Computed values

| crystal | symmetry | method | remark | E_mix (ref. HfN and VN, both Fm3̄m) [meV atom⁻¹] |
|---|---|---|---|---|
| cubic hafnium vanadium nitride Hf₃VN₄ | No. 221 | HSE06 hybrid DFT | not the ground state; doubtful: it includes the strain energy of another functional's geometry | -156.5 |
| tetragonal hafnium vanadium nitride HfVN₂ | No. 123 | WC | doubtful: it includes the strain energy of another functional's geometry | 82.06 |